Calculated properties

rev-vdW-DF2 with spin-orbit coupling run on a 3-layer stack of BN in Ab Bc Ca stacking, sites lettered from the bottom, anions in capitals, doped by two symmetric gates, carriers at 300 K, atoms held fixed (remark: not checked against measurements; rough if the carriers fill a light pocket) finished: height of the Fermi level above the top of the valence band at 3×10¹³ holes per square centimeter = 0 meV, height of the Fermi level above the top of the valence band at 1×10¹³ holes per square centimeter = 26 meV, height of the Fermi level above the top of the valence band at 0.3×10¹³ holes per square centimeter = 54 meV
rev-vdW-DF2 run on 3-layer stack of H-MoTe2 in AbA BcB AbA stacking, site order bottom to top, uppercase = anion, symmetric double-gate doping, T_el = 300 K, fixed ions (remark: not checked against measurements; rough if the carriers fill a light pocket) finished: height of the Fermi level above the top of the valence band at 3×10¹³ holes per square centimeter = -11 meV, height of the Fermi level above the top of the valence band at 1×10¹³ holes per square centimeter = 21 meV, height of the Fermi level above the top of the valence band at 0.3×10¹³ holes per square centimeter = 55 meV, E_F relative to the CBM (n_s = 0.3×10¹³ cm⁻²) = -75 meV, E_F relative to the CBM (n_s = 1×10¹³ cm⁻²) = -43 meV, E_F relative to the CBM (n_s = 3×10¹³ cm⁻²) = -9 meV